Simulation summary

Ruddlesden-Popper ZrSr2O4
functional: PET-OMAD-S (machine-learned potential)
volume: 15.2 Å³/atom

Sn8AuPd (space group C222), -2.25% equibiaxial strain in (001)
functional: PET-MAD-S 1.6 (machine-learned potential)
volume: 24.3 Å³/atom